Simulation summary

Compound	Symmetry	Case	Functional	Remark	Result
CoNi₂Si₂	I4/mmm	-	PBEsol	-	magnetization M 0.09 μ_B/atom
Ti2As	Pnma	on the lattice of Ti2P	PBEsol	-	D(E) averaged from about 0.4 eV below to about 0.4 eV above EF 0.756 states/eV per atom
MgIr2Pb2	Pmmn	-	r2SCAN	-	calculated band gap Eg 0.00 eV
Ag₂CoSc₃	P4/mmm	+2.25% (001) biaxial strain, out-of-plane dimension fixed	PBEsol	-	magnetization M 0.08 μ_B/atom
Co₂Ga₄NiY	R3̄m	-	WC	-	D(E) averaged from about 0.2 eV below to about 0.2 eV above EF 0.571 states/eV per atom
BrH₂I₃Y₂	P3̄m1	ordered P3̄m1 structure with 20% unlike-atom pairs	GLLB-SC	-	effective mass of electrons 0.88 m_0
Ba2SOCl2	C2	-	rSCAN	doubtful: it includes the strain energy of another functional's geometry	ΔHf -2.38 eV/atom
Co₂FePt₅	Cmmm	-	SevenNet-0 (machine-learned potential)	-	bulk modulus B0 210 GPa